Ag2 S4 W1 (space group P-42m), T = 300 K
functional: r²SCAN+rVV10
median heat-carrier speed in the least thermally conductive direction: 0.96 km s⁻¹
median lifetime of phonons carrying heat along the worst-conducting direction: 16 ps